First-principles data

At the PBEsol on r2SCAN+rVV10 geometries level, substitutional N_O defect at the (010) 180° domain wall of Pca2_1 ZrO$_{2}$ (unflipped tetragonal distortion, zero polar-layer shift across the wall, q = -1, defect at x = 0.25, y = 0.25, z = 0.25 of the nonpolar parent cell, 4-fold O site, areal density 1/(54 Å²) on the wall, wall migration with oxygen remaining in the same tetrahedral hole) (remark: not checked against measurements; uncorrected for its images' field, which can attract the wall) shows an E$_{a}$ for the wall step through the defect, easier direction of 0.284 eV, an energy barrier for the domain wall to step through the defect in the harder direction of 0.284 eV, an overall migration barrier of the domain wall past the defect in the easier direction of 0.324 eV and an overall DW propagation barrier across the defect site (harder direction) of 0.326 eV.
At the r2SCAN on r2SCAN+rVV10 geometries level, substitutional Mg_Hf defect at the (100) 180° domain wall of Pca2_1 HfO$_{2}$ (tetragonal mode preserved across the wall, polar layers in registry, charge state -2, defect at (0, 0, 0) in the nonpolar parent cell, one defect per 51 Å² of wall, wall motion with O remaining inside its cation tetrahedron) (remark: not checked against measurements; the fixed cell favours places midway through a step; depends on the cell's width; uncorrected for its images' field, which can attract the wall) shows an E$_{a}$ for the wall step through the defect, easier direction of 0.289 eV, an energy barrier for the domain wall to step through the defect in the harder direction of 0.294 eV, an overall migration barrier of the domain wall past the defect in the easier direction of 0.343 eV and an overall DW propagation barrier across the defect site (harder direction) of 0.346 eV.